Calculated properties

Task: estimate the r2SCAN+SOC result for PdPt$_6$Ti (P4/mmm, no. 123).
Answer: theoretical band gap 0.00 eV

Q: What does PET-OMAD-S (machine-learned potential) give for Cu$_2$NbSi$_4$Zr (P4mm, no. 99)?
A: The elastic constant C44 is 112.8 GPa, the Poisson's ratio (Hill average) is 0.243, the longitudinal speed of sound in a polycrystal is 6.524 km/s, the transverse speed of sound in a polycrystal is 3.803 km/s and the elastic Debye temperature is 515.8 K.

Q: What does HSE06 give for Pd$_5$Pt (P4/mmm, no. 123) (lattice fixed to that of Pd$_5$Ni) (remark: without LO-TO splitting)?
A: The highest zone-center phonon is 234 cm⁻¹.

Q: What does r2SCAN give for GaRhS (Pmn2$_1$, no. 31) (uniaxial strain ε = +2% along [010])?
A: The lowest optical phonon at the zone centre (negative if imaginary) is 84.61 cm⁻¹.

Task: estimate the PET-OMat-S (machine-learned potential) result for CuPt$_7$ (Fm$\bar{3}$m, no. 225).
Answer: formation energy -0.07 eV per atom

Task: estimate the PET-OMat-S (machine-learned potential) result for vanadium diboride (R$\bar{3}$m, no. 166).
Answer: formation energy -0.61 eV per atom
In experiments on VB2 (P6/mmm), the formation enthalpy is -203.76 kJ/mol, or -0.70394 eV/atom (298 K).

Task: estimate the LDA result for InGa3P4 (Pmm2) (remark: doubtful: it includes the strain energy of another functional's geometry).
Answer: formation energy -0.33 eV per atom

Q: What does PET-OMAD-S (machine-learned potential) give for Al$_3$NbZn$_2$ (P4/mmm, no. 123)?
A: The formation energy is -0.07 eV per atom.